Calculated properties

PBEsol predicts that orthorhombic TiNbSi2 (Immm, No. 71) (-3.6% uniaxial strain along [010]) has a lowest optical phonon at the zone centre (negative if imaginary) of 96.85 cm⁻¹.
PBEsol gives trigonal TiSiO4 (P-3m1, No. 164) a lowest optical phonon at the zone centre (negative if imaginary) of -160.9 cm⁻¹.
PBE predicts that tetragonal LuTaO4 (P-4m2, No. 115) has a lowest optical phonon at the zone centre (negative if imaginary) of -162.0 cm⁻¹.
GFN1-xTB (tight binding) gives InAlP2 (P-4m2) (+0.8% biaxial strain in the (001) plane) a lowest optical phonon at the zone centre (negative if imaginary) of 69.36 cm⁻¹.
PET-OMat-S (machine-learned potential) predicts that rhombohedral Co2Pd2Fe (R3m, No. 160) has a lowest optical phonon at the zone centre (negative if imaginary) of 39.95 cm⁻¹.
PET-OMat-S (machine-learned potential) predicts that C15 ScAl2 (Fd-3m, No. 227) (+4.5% biaxial strain in the (001) plane) has a lowest optical phonon at the zone centre (negative if imaginary) of 135.4 cm⁻¹.
PBEsol gives a sheet of SnSe (-2% biaxial strain in its plane) a lowest optical phonon at the zone centre (negative if imaginary) of 45.67 cm⁻¹.
MACE-MPA-0 (machine-learned potential) gives Cu2ZnSnSe4 (I-42m) (at 8 GPa) a lowest optical phonon at the zone centre (negative if imaginary) of 38.42 cm⁻¹.